{"formula": "Na4BaCu3F12", "sg": "Im-3", "xc": "r²SCAN", "magnetisation [T]": 0.14}
{"formula": "Fe4Ir", "sg": "I4/m", "xc": "r²SCAN", "magnetisation [T]": 2.25, "spin polarisation at Fermi level [%]": -18}
{"formula": "Sr2PaCl8", "sg": "C2/m", "xc": "r2SCAN+rVV10", "magnetisation [T]": 0.036}
{"formula": "PuI2Cl", "sg": "Immm", "xc": "r2SCAN+rVV10", "magnetisation [T]": 0.36}
{"formula": "KMgMnCl6", "sg": "C2/c", "xc": "r2SCAN+U+rVV10", "magnetisation [T]": 0.20}
{"formula": "ZnVAs2O7", "sg": "P21/c", "xc": "r2SCAN+U", "magnetisation [T]": 0.082}
{"formula": "MoRhPd4", "sg": "P2/m", "xc": "r²SCAN", "magnetisation [T]": 0.013, "spin polarisation at Fermi level [%]": -1}
{"formula": "Eu3SbN", "sg": "Pm-3m", "xc": "r2SCAN+rVV10", "magnetisation [T]": 1.98, "spin polarisation at Fermi level [%]": 95}